Simulation summary

r2SCAN gives the ZrOs2/diamond(100) metal-semiconductor junction an interfacial energy of 3.29 J m⁻².
r2SCAN predicts that the rhodium monoarsenide/zinc sulfide (001) metal-semiconductor junction has an interfacial energy of 1.27 J m⁻².
r2SCAN predicts that the scandium dodecaboride/gallium nitride (0001) metal-semiconductor junction has an interfacial energy of 0.46 J m⁻².
r2SCAN gives the Ru2B3/aluminum nitride (000-1) metal-semiconductor junction an interfacial energy of 1.86 J m⁻².